rev-vdW-DF2 gives Si<sub>4</sub>Ge<sub>3</sub>C (P3m1, trigonal) (remark: doubtful: it includes the strain energy of another functional's geometry) an E<sub>mix</sub> (ref. SiC and SiGe, both P63mc) of 328.4 meV/atom. PBEsol predicts that Ca<sub>3</sub>Cu<sub>2</sub>O<sub>4</sub>Cl<sub>2</sub>(101) (I4/mmm, tetragonal) (3.8 Å film) has a work function φ of 5.15 eV. r2SCAN gives MgSnGe<sub>4</sub>O<sub>6</sub> (Pmm2, orthorhombic) a conduction-band effective mass of 0.43 m_0. MACE-MPA-0 (machine-learned potential) gives ScGa<sub>3</sub>O<sub>6</sub> (R3, rhombohedral) a volume per atom of 10.5 Å3/atom. PBEsol predicts that Co<sub>i</sub><sup>0</sup> in IrCoSi<sub>4</sub> (R-3m, rhombohedral) (24-atom cell) has a displacement d<sub>max</sub> of the most displaced host atom of 0.097 Å. PBEsol predicts that TiRu<sub>3</sub>O<sub>8</sub> (Immm, orthorhombic) has a volume per atom of 10.4 Å3/atom. SevenNet-0 (machine-learned potential) gives Fe<sub>5</sub>Ni (Cmmm, orthorhombic) a lowest Γ-point phonon frequency excluding acoustic modes (imaginary reported as negative) of 39.94 cm-1. PBEsol gives Co<sub>Mn</sub> in Mn<sub>2</sub>AlB<sub>2</sub> MAB phase (1 in 10) a unit cell dimension a of 2.878 Å, a b-axis length of 11.00 Å, a c lattice constant of 2.791 Å, a mean dopant–neighbour distance over the 6 closest atoms of 2.131 Å and an atomic volume change ΔΩ/Ω<sub>0</sub> of 0.109 %. MACE-MPA-0 (machine-learned potential) gives K<sub>3</sub>AuO (Pm-3m, cubic) a bulk modulus K of 18 GPa. PBEsol predicts that β-CuAlO<sub>2</sub>(100) (13.0 Å film) has an ionization potential (IP) of 4.88 eV. HSE06@PBE predicts that GeZrO<sub>4</sub>(100) (Cmmm, orthorhombic) (13.1 Å film) has a calculated direct band gap of 2.813 eV. PBE predicts that the (100) surface of ZrTi5N6 (C2/m) (19.5 Å film) has an average nearest-neighbour interatomic distance of 2.104 Å, a film thickness t from the outermost nuclear positions of 17.49 Å and a separation of the closest pair of atoms of 2.047 Å. PBE predicts that Ni2GeSi (Pmn21) has a unit cell dimension a of 3.391 Å, a b-axis length of 5.331 Å, a c lattice constant of 5.741 Å, a crystallographic density D<sub>x</sub> of 6.979 g/cm³, an average nearest-neighbour interatomic distance of 2.323 Å and a separation of the closest pair of atoms of 2.279 Å. PBEsol+D3(BJ) gives a sheet of MgHgI4 (P21/m) (2 layers) a calculated band gap E<sub>g</sub> of 1.76 eV. PBEsol gives Sn<sub>Si</sub> in low cristobalite (SiO<sub>2</sub>) (1 in 8) a substitution energy E<sub>sub</sub> of 4.75 eV. TPSS gives Mg<sub>2</sub>ZnO<sub>3</sub>(10-10) (P-3m1, trigonal) (10.4 Å film) an electron affinity of 3.69 eV.